| Formula | System | Functional | Remark | log10 of the Mo(110)/Si₃N₄ uptake rate ratio at 150 °C | log10 of the Mo(110)/Si₃N₄ uptake rate ratio at 250 °C | log10 of the Mo(110)/Si₃N₄ uptake rate ratio at 350 °C |
|---|---|---|---|---|---|---|
| bare Mo(110) versus amorphous Si3N4 with 4.3 NH2 and 4.3 NH per nm² | initial uptake of bis(ethylbenzene)molybdenum after the inhibitor bis(dimethylamino)dimethylsilane (100 Pa; a layer with a one-molecule gap in each cell wherever it stays), precursor at 10 Pa | transition-state theory on optB88-vdW//r2SCAN+rVV10 (no better than guessing on published processes) | r2SCAN+rVV10 missed its lab check on sticking probabilities; first steps on ideal surfaces, not a film's selectivity; one patch of a glass that a learned potential made; the slab has a lower form; this approach missed its lab check on selectivity; uptake on Mo(110) may be too high; uptake on Si3N4 is rough | 14.7 | 13.2 | 12.2 |